Q: What does CCSD(T)//ωB97X-D3(BJ) give for the gas-phase dissociative electron attachment e⁻ + Sn(NEtMe) → Sn⁻ + NEtMe (remark: not checked against measurements)?
A: The thermochemical threshold E_th(0 K) is 1.32 eV.

Q: What does ωB97M-V//ωB97X-D3(BJ) give for the gas-phase dissociative electron attachment e⁻ + GaCpCl2 → GaCpCl + Cl⁻ (remark: not checked against measurements)?
A: The thermochemical threshold E_th(0 K) is 0.50 eV.

Q: What does PBE0-D3(BJ)//ωB97X-D3(BJ) give for the formation of the SiHBr2⁺/I⁻ ion pair in electron collisions with free SiHBr2I molecules (remark: not checked against measurements)?
A: The thermochemical threshold E_th(0 K) is 7.78 eV.

Q: What does CCSD(T)//ωB97X-D3(BJ) give for dissociative electron ionisation of an isolated SbO2 molecule giving neutral SbO, O⁺ and 2 outgoing electrons (remark: not checked against measurements)?
A: The thermochemical threshold E_th(0 K) is 16.49 eV.

Q: What does B2GP-PLYP-D3(BJ)//ωB97X-D3(BJ) give for the gas-phase dissociative ionization e⁻ + BMe2(NEt2) → BMe2⁺ + NEt2 + 2 e⁻ (remark: not checked against measurements)?
A: The thermochemical threshold E_th(0 K) is 11.22 eV.

Task: estimate the r²SCAN-D4//ωB97X-D3(BJ) result for the PI⁻ + I dissociation channel of electron attachment to an isolated PI2 molecule (remark: not checked against measurements).
Answer: thermochemical threshold E_th(0 K) 0.73 eV

Q: What does B2GP-PLYP-D3(BJ)//ωB97X-D3(BJ) give for the gas-phase ion-pair formation e⁻ + LuMe → Lu⁺ + CH3⁻ + e⁻ (remark: not checked against measurements)?
A: The thermochemical threshold E_th(0 K) is 8.41 eV.

Q: What does B2GP-PLYP-D3(BJ)//ωB97X-D3(BJ) give for the SiH2⁻ + SiH3O channel of dissociative attachment to SiH2(OSiH3) in the gas phase (remark: not checked against measurements)?
A: The thermochemical threshold E_th(0 K) is 3.59 eV.

Task: estimate the PBE0-D3(BJ)//ωB97X-D3(BJ) result for the gas-phase dissociative ionization e⁻ + IrCp(CO)(OH2) → IrCp(CO) + H2O⁺ + 2 e⁻ (remark: not checked against measurements; a ground state's spin is unsure).
Answer: thermochemical threshold E_th(0 K) 13.21 eV

Q: What does B2GP-PLYP-D3(BJ)//ωB97X-D3(BJ) give for the gas-phase dissociative ionization e⁻ + pyrrole → C4H4N (SMILES C1=C[N]C=C1) + H⁺ + 2 e⁻ (remark: this method's mean absolute error is over its lab check's limit)?
A: The thermochemical threshold E_th(0 K) is 17.61 eV.

Q: What does B2GP-PLYP-D3(BJ)//ωB97X-D3(BJ) give for the gas-phase dissociative ionization e⁻ + InCl2(OH) → InCl(OH)⁺ + Cl + 2 e⁻ (remark: not checked against measurements)?
A: The thermochemical threshold E_th(0 K) is 11.58 eV.

Q: What does ωB97M-V//ωB97X-D3(BJ) give for the gas-phase dissociative ionization e⁻ + acnac → CH3NCCHC(O)CH3 + CH3⁺ + 2 e⁻ (parent molecule: the neutral radical of the 4-methylamino-3-penten-2-onato ligand) (remark: not checked against measurements)?
A: The thermochemical threshold E_th(0 K) is 11.35 eV.

Task: estimate the r²SCAN-D4//ωB97X-D3(BJ) result for the gas-phase dissociative electron attachment e⁻ + InMe2(dmp) → InMe(dmp) + CH3⁻ (dmp: 3-dimethylaminopropyl) (remark: not checked against measurements).
Answer: thermochemical threshold E_th(0 K) 2.64 eV

Task: estimate the B2GP-PLYP-D3(BJ)//ωB97X-D3(BJ) result for the gas-phase dissociative ionization e⁻ + InH(OMe)2 → In(OMe)2 + H⁺ + 2 e⁻ (remark: not checked against measurements).
Answer: thermochemical threshold E_th(0 K) 16.35 eV

Task: estimate the ωB97M-V//ωB97X-D3(BJ) result for the RuBr2(CO)2⁻ + CO channel of dissociative attachment to RuBr2(CO)3 in the gas phase (remark: not checked against measurements).
Answer: thermochemical threshold E_th(0 K) -2.04 eV

Q: What does B2GP-PLYP-D3(BJ)//ωB97X-D3(BJ) give for the gas-phase dissociative ionization e⁻ + InCl3(NCMe) → InCl2(NCMe)⁺ + Cl + 2 e⁻ (NCMe: acetonitrile) (remark: not checked against measurements)?
A: The thermochemical threshold E_th(0 K) is 10.60 eV.

Q: What does r²SCAN-D4//ωB97X-D3(BJ) give for the gas-phase dissociative ionization e⁻ + Rh(C5Me5)(CO) → Rh(CO)⁺ + C5Me5 + 2 e⁻ (remark: not checked against measurements; a ground state's spin is unsure)?
A: The thermochemical threshold E_th(0 K) is 10.93 eV.

Q: What does ωB97M-V//ωB97X-D3(BJ) give for the gas-phase dissociative electron attachment e⁻ + Se(NMe2)2 → Se(NMe2)⁻ + NMe2 (remark: not checked against measurements)?
A: The thermochemical threshold E_th(0 K) is 0.38 eV.

Q: What does r²SCAN-D4//ωB97X-D3(BJ) give for the gas-phase dissociative ionization e⁻ + NiHI → NiH⁺ + I + 2 e⁻ (remark: not checked against measurements; an electronic state is unsure)?
A: The thermochemical threshold E_th(0 K) is 11.12 eV.

Task: estimate the PBE0-D3(BJ)//ωB97X-D3(BJ) result for dissociative electron ionisation of an isolated CoCl(OH) molecule giving neutral Co(OH), Cl⁺ and 2 outgoing electrons (remark: not checked against measurements).
Answer: thermochemical threshold E_th(0 K) 17.46 eV

Task: estimate the PBE0-D3(BJ)//ωB97X-D3(BJ) result for the gas-phase dissociative electron attachment e⁻ + ZrCl3(NEt2) → ZrCl3⁻ + NEt2 (remark: not checked against measurements; a ground state's spin is unsure).
Answer: thermochemical threshold E_th(0 K) 2.49 eV

Task: estimate the r²SCAN-D4//ωB97X-D3(BJ) result for the gas-phase dissociative ionization e⁻ + Me2SO → CH3S(O)CH2 + H⁺ + 2 e⁻ (parent molecule: dimethyl sulfoxide) (remark: not checked against measurements).
Answer: thermochemical threshold E_th(0 K) 17.69 eV

Q: What does PBE0-D3(BJ)//ωB97X-D3(BJ) give for the gas-phase dissociative electron attachment e⁻ + GeCl(NMe2) → Ge(NMe2)⁻ + Cl (remark: not checked against measurements; a ground state's spin is unsure)?
A: The thermochemical threshold E_th(0 K) is 3.80 eV.

Q: What does B2GP-PLYP-D3(BJ)//ωB97X-D3(BJ) give for the gas-phase dissociative electron attachment e⁻ + SiH2BrI → SiHBrI⁻ + H (remark: not checked against measurements)?
A: The thermochemical threshold E_th(0 K) is 1.05 eV.

Task: estimate the ωB97M-V//ωB97X-D3(BJ) result for the reaction RuO2H2(g) + e⁻ → RuO2H⁺(g, rearranged) + H⁻(g) + e⁻ (remark: not checked against measurements; unsure, as CCSD(T) disagrees).
Answer: thermochemical threshold E_th(0 K) 10.86 eV

Task: estimate the B2GP-PLYP-D3(BJ)//ωB97X-D3(BJ) result for the gas-phase dissociative ionization e⁻ + BCl2(OtBu) → BCl2 + OtBu⁺ (rearranged) + 2 e⁻ (remark: not checked against measurements).
Answer: thermochemical threshold E_th(0 K) 11.65 eV

Task: estimate the CCSD(T)//ωB97X-D3(BJ) result for the gas-phase dissociative ionization e⁻ + Si(vinyl)F2 → Si(vinyl)F⁺ + F + 2 e⁻ (remark: not checked against measurements).
Answer: thermochemical threshold E_th(0 K) 13.83 eV

Task: estimate the ωB97M-V//ωB97X-D3(BJ) result for the gas-phase dissociative ionization e⁻ + MoCpH(CO)3 → MoH(CO)3⁺ + Cp + 2 e⁻ (remark: not checked against measurements).
Answer: thermochemical threshold E_th(0 K) 12.13 eV

Q: What does PBE0-D3(BJ)//ωB97X-D3(BJ) give for the gas-phase dissociative electron attachment e⁻ + HfCl4(SMe2) → HfCl4⁻ + Me2S (remark: not checked against measurements)?
A: The thermochemical threshold E_th(0 K) is -0.32 eV.

Task: estimate the B2GP-PLYP-D3(BJ)//ωB97X-D3(BJ) result for gas-phase OH⁺ formation via e⁻ + IrCl3(OH) → IrCl3 + OH⁺ + 2e⁻ (remark: not checked against measurements).
Answer: thermochemical threshold E_th(0 K) 15.46 eV

Q: What does PBE0-D3(BJ)//ωB97X-D3(BJ) give for the gas-phase dissociative ionization e⁻ + SnH3(NHtBu) → SnH2(NHtBu)⁺ + H + 2 e⁻ (remark: not checked against measurements)?
A: The thermochemical threshold E_th(0 K) is 9.45 eV.

Task: estimate the CCSD(T)//ωB97X-D3(BJ) result for the gas-phase ion-pair formation e⁻ + MoO2(OMe)2 → MoO(OMe)2⁺ + O⁻ + e⁻ (remark: not checked against measurements; some of this molecule's thresholds have a large triples correction).
Answer: thermochemical threshold E_th(0 K) 12.40 eV